First-principles data

We ran r2SCAN+rVV10 on a free-standing (111) film of 5 cation layers cut from monoclinic (P21/c) ZrO2 (with 2 × (O replaced by NH) on each face per 49 Å² cell) (remark: not checked against measurements) and found that its surface stress σs parallel to the 7.33 Å side of the cell (+ tensile, − compressive) is 3.78 N/m, its surface stress τ transverse to the 7.33 Å unit-cell edge (τ > 0 tensile) is 1.63 N/m and its absolute shear surface stress along the 7.33 Å lattice vector is 1.38 N/m.